Simulation summary

* gas-phase reaction SiHMe(OEt)2 + HF → SiHMeF(OEt) + EtOH: PBE0-D3(BJ) (remark: not checked against measurements; the barrier from the reactants' complex may be much higher) activation enthalpy at 298 K (one step, from separated reactants) 42.8 kJ/mol, activation entropy at 298 K and 1 bar (one step, from separated reactants) -155 J/(mol K)
* gas-phase reaction Ru(EtCp)Me(CO)2 + H2 → RuHMe(CO)2 + EtCpH: ωB97M(2)//PBE0-D3(BJ) (remark: not checked against measurements; the saddle lies below the separated products; oxidative addition wasn't searched) activation enthalpy at 298 K (one step, from separated reactants) 248.4 kJ/mol
* gas-phase reaction Ge2H6 → GeH(GeH3) + H2: ωB97M-V//PBE0-D3(BJ) in PySCF (remark: this method missed its lab check) activation enthalpy at 298 K (one step) 194.2 kJ/mol
* gas-phase reaction AlMe2Cl + H2O → AlMeCl(OH) + CH4: PBE0-D3(BJ) (remark: not checked against measurements; the reactants first form a complex; the barrier from the reactants' complex may be much higher) activation enthalpy at 298 K (one step, from separated reactants) -21.9 kJ/mol, activation entropy at 298 K and 1 bar (one step, from separated reactants) -155 J/(mol K)
* gas-phase reaction AlBr3 + HF → AlFBr2 + HBr: ωB97M-V//PBE0-D3(BJ) (remark: not checked against measurements; the saddle lies below the separated products; the reactants first form a complex; the barrier from the reactants' complex may be much higher) activation enthalpy at 298 K (one step, from separated reactants) -35.8 kJ/mol, Gibbs energy of activation at 298 K and 1 bar (one step, from separated reactants) 4 kJ/mol, Gibbs energy of activation at 500 K and 1 bar (one step, from separated reactants) 33 kJ/mol, Gibbs energy of activation at 700 K and 1 bar (one step, from separated reactants) 61 kJ/mol
* the gas-phase protolysis HfCl4 + HI → HfCl3I + HCl: r2SCAN-D4//ωB97X-D3(BJ) (remark: the same calculation in ωB97M-V missed its lab check on activation energies) activation enthalpy at 298 K (from separated reactants, singlet path) 21.5 kJ/mol
* gas-phase ligand exchange between RhCl3 and Zn(C2H5)2 to form Rh(C2H5)Cl2 and Zn(C2H5)Cl: PW6B95-D3(BJ)//ωB97X-D3(BJ) (remark: not checked against measurements; a ground state's spin is unsure) activation enthalpy at 298 K (from separated reactants, singlet path) -32.0 kJ/mol
* gas-phase reaction AlMeCl2 + H2O → AlCl2(OH) + CH4: CCSD(T)//PBE0-D3(BJ) (remark: not checked against measurements; the reactants first form a complex; the barrier from the reactants' complex may be much higher) activation enthalpy at 298 K (one step, from separated reactants) -6.2 kJ/mol
* gas-phase reaction Nb(NMe2)5 + NH3 → Nb(NH2)(NMe2)4 + HNMe2: PBE0-D3(BJ) (remark: not checked against measurements; the barrier from the reactants' complex may be much higher) activation enthalpy at 298 K (one step, from separated reactants) 24.0 kJ/mol, activation entropy at 298 K and 1 bar (one step, from separated reactants) -167 J/(mol K)
* insertion reaction WF6 + SiF2 → W(SiF3)F5 in the gas phase: r2SCAN-D4//ωB97X-D3(BJ) (ωB97X-V for some structures) (remark: the same calculation in ωB97M-V missed its lab check on activation energies) activation enthalpy at 298 K (from separated reactants, singlet path) 40.0 kJ/mol
* gas-phase reaction TaCl4(OEt) → TaHCl4 + MeCHO: ωB97M-V//PBE0-D3(BJ) (remark: not checked against measurements; the saddle lies below the separated products) activation enthalpy at 298 K (one step) 176.1 kJ/mol, Gibbs energy of activation at 298 K and 1 bar (one step) 179 kJ/mol, Gibbs energy of activation at 500 K and 1 bar (one step) 179 kJ/mol, Gibbs energy of activation at 700 K and 1 bar (one step) 180 kJ/mol
* gas-phase reaction TeMe2 + NH3 → TeMe(NH2) + CH4: CCSD(T)//PBE0-D3(BJ) (remark: not checked against measurements; the barrier from the reactants' complex may be much higher) activation enthalpy at 298 K (one step, from separated reactants) 282.0 kJ/mol